{"compound": "Sc3Sb2Te", "space_group": "P6_3/mmc", "system": "V_Te^{0}, 48-atom supercell", "method": "r2SCAN", "density of states N(E) averaged over approximately EF ± 0.4 eV [states/eV per atom]": 0.436}
{"compound": "MnNi2Al4", "space_group": "R-3m", "system": "Cu_Ni, 1 out of 8", "method": "HSE06", "density of states N(E) averaged over approximately EF ± 0.4 eV [states/eV per atom]": 0.243, "spin polarisation in the vicinity of the Fermi level [%]": 9.42, "net spin magnetization integrated over the cell [μB]": 14.99, "maximum site-projected spin moment [μB]": 3.732}
{"compound": "Rh6Zn5B", "space_group": "Immm", "method": "PBEsol", "density of states N(E) averaged over approximately EF ± 0.4 eV [states/eV per atom]": 0.710, "Hill shear modulus [GPa]": 71.77, "aggregate Young's modulus Y (VRH) [GPa]": 193.4, "ν (Hill average)": 0.347, "longitudinal sound velocity vl (polycrystalline) [km/s]": 5.401, "transverse acoustic velocity vT in polycrystalline form [km/s]": 2.612}
{"compound": "ZrIr3B4", "space_group": "P6_3/m", "method": "HISS", "density of states N(E) averaged over approximately EF ± 0.4 eV [states/eV per atom]": 0.200}
{"compound": "La2BiO2", "space_group": "I4/mmm", "system": "B substituting for O, 10% B", "method": "PBEsol", "density of states N(E) averaged over approximately EF ± 0.4 eV [states/eV per atom]": 0.240}
{"compound": "MoCr4Ir", "space_group": "F-43m", "system": "Mo_Ir^{0}, 24-atom supercell", "method": "SCAN", "density of states N(E) averaged over approximately EF ± 0.4 eV [states/eV per atom]": 1.011}
{"compound": "L12 Ag3In", "system": "beryllium-for-silver substitution, site fraction 1/24", "method": "r2SCAN", "density of states N(E) averaged over approximately EF ± 0.4 eV [states/eV per atom]": 0.291}
{"compound": "Ba2Sr2Au2O", "space_group": "I4/mmm", "method": "TM", "density of states N(E) averaged over approximately EF ± 0.4 eV [states/eV per atom]": 0.647}
{"compound": "La2Ni4AlP3", "space_group": "P-4m2", "method": "HSE06", "density of states N(E) averaged over approximately EF ± 0.4 eV [states/eV per atom]": 0.368}
{"compound": "PtAg8", "space_group": "I4/mmm", "system": "Pd_Ag (next to 10 Ag and 2 Pt), 1 out of 24", "method": "HSE06", "density of states N(E) averaged over approximately EF ± 0.4 eV [states/eV per atom]": 0.216}
{"compound": "Pd2AuIn", "space_group": "P4/mmm", "system": "C_i^{0}, 32-atom supercell", "method": "r2SCAN-L", "density of states N(E) averaged over approximately EF ± 0.4 eV [states/eV per atom]": 0.336}
{"compound": "A15 Ta3Au", "space_group": "Pm-3n", "system": "Na_Ta, 1 out of 24", "method": "PBEsol", "density of states N(E) averaged over approximately EF ± 0.4 eV [states/eV per atom]": 0.978}
{"compound": "Au2Cu3InSn6", "space_group": "P-3m1", "method": "WC", "density of states N(E) averaged over approximately EF ± 0.4 eV [states/eV per atom]": 0.411}
{"compound": "Sc3Co2Al4", "space_group": "P-6", "system": "Co_Al^{0} (11-fold site), 27-atom supercell", "method": "r2SCAN", "density of states N(E) averaged over approximately EF ± 0.4 eV [states/eV per atom]": 0.628, "spin polarisation in the vicinity of the Fermi level [%]": -12.63, "net spin magnetization integrated over the cell [μB]": 2.689, "maximum site-projected spin moment [μB]": 1.287}
{"compound": "Ba5Bi3", "space_group": "P6_3/mcm", "system": "La_Ba (14-fold site), 1 out of 20", "method": "r2SCAN+D3(BJ)-ATM", "density of states N(E) averaged over approximately EF ± 0.4 eV [states/eV per atom]": 0.510}
{"compound": "Ca4Al3Si", "space_group": "Pmm2", "system": "As_Si, 1 out of 4", "method": "HSE06", "density of states N(E) averaged over approximately EF ± 0.4 eV [states/eV per atom]": 0.406}
{"compound": "HfZr3Bi4", "space_group": "Pmmn", "method": "LDA", "density of states N(E) averaged over approximately EF ± 0.4 eV [states/eV per atom]": 0.609}
{"compound": "TaNb4VN6", "space_group": "R3", "method": "HSE06", "density of states N(E) averaged over approximately EF ± 0.4 eV [states/eV per atom]": 0.149}
{"compound": "Co13Pd", "space_group": "Cm", "system": "V_Co^{0} (site 3 of 13), 42-atom supercell", "method": "PBEsol", "density of states N(E) averaged over approximately EF ± 0.4 eV [states/eV per atom]": 0.996, "spin polarisation in the vicinity of the Fermi level [%]": -55.52, "net spin magnetization integrated over the cell [μB]": 62.9, "maximum site-projected spin moment [μB]": 1.766}
{"compound": "In2Ga2N3As", "space_group": "Cm", "system": "As_Ga^{0} (site 1 of 2), 32-atom supercell", "method": "HSE12s", "density of states N(E) averaged over approximately EF ± 0.4 eV [states/eV per atom]": 0.082}
{"compound": "BaPtGaSn2", "space_group": "I4mm", "system": "Y_Ba, 1 out of 5", "method": "HSE06", "density of states N(E) averaged over approximately EF ± 0.4 eV [states/eV per atom]": 0.262}
{"compound": "Ir2AuZn4", "space_group": "Cmmm", "system": "Cd_Zn (11-fold site), 1 out of 16", "method": "HSE12", "density of states N(E) averaged over approximately EF ± 0.4 eV [states/eV per atom]": 0.206}
{"compound": "rhombohedral Sb", "space_group": "R-3m", "system": "Hf_Sb, 1 out of 54", "method": "r2SCAN", "remark": "doubtful", "density of states N(E) averaged over approximately EF ± 0.4 eV [states/eV per atom]": 0.267}
{"compound": "Heusler FeCo2Ge", "space_group": "Fm-3m", "system": "Mn substituting for Ge, 1 in 8", "method": "PBEsol", "density of states N(E) averaged over approximately EF ± 0.4 eV [states/eV per atom]": 0.993, "spin polarisation in the vicinity of the Fermi level [%]": -58.30, "net spin magnetization integrated over the cell [μB]": 46.36, "maximum site-projected spin moment [μB]": 3.140}
{"compound": "AgFe2GaTe4", "space_group": "I-42m", "system": "Rh substituting for Fe, 1 in 8", "method": "PBEsol", "remark": "doubtful: the moment doesn't fit the electron count, so bands are partly filled on this k-mesh", "density of states N(E) averaged over approximately EF ± 0.4 eV [states/eV per atom]": 0.702, "spin polarisation in the vicinity of the Fermi level [%]": -2.08, "net spin magnetization integrated over the cell [μB]": 2.038, "maximum site-projected spin moment [μB]": 2.843}
{"compound": "D022 TaAl3", "system": "Be_Al (site 1 of 2), 1 out of 27", "method": "r2SCAN", "density of states N(E) averaged over approximately EF ± 0.4 eV [states/eV per atom]": 0.187}
{"compound": "ZrW2MoSe3S5", "space_group": "Pm", "method": "HSE06+D3(BJ)", "density of states N(E) averaged over approximately EF ± 0.4 eV [states/eV per atom]": 0.156}
{"compound": "VCrPd6", "space_group": "P4/mmm", "method": "HSEsol", "density of states N(E) averaged over approximately EF ± 0.4 eV [states/eV per atom]": 0.530, "spin polarisation in the vicinity of the Fermi level [%]": 23.15, "maximum site-projected spin moment [μB]": 3.577}
{"compound": "Zr2InAl", "space_group": "I-4m2", "method": "PBEsol", "density of states N(E) averaged over approximately EF ± 0.4 eV [states/eV per atom]": 0.640}
{"compound": "ScRhNiZn", "space_group": "F-43m", "system": "Co substituting for Ni, 1 in 8", "method": "r2SCAN", "remark": "doubtful", "density of states N(E) averaged over approximately EF ± 0.4 eV [states/eV per atom]": 0.328}
{"compound": "Ba3ScPb2O9", "space_group": "P-3m1", "system": "Sb_Pb, 1 out of 4", "method": "r2SCAN", "density of states N(E) averaged over approximately EF ± 0.4 eV [states/eV per atom]": 0.567}
{"compound": "MgZr3N", "space_group": "Cmcm", "method": "vdW-DF-cx", "density of states N(E) averaged over approximately EF ± 0.4 eV [states/eV per atom]": 0.672}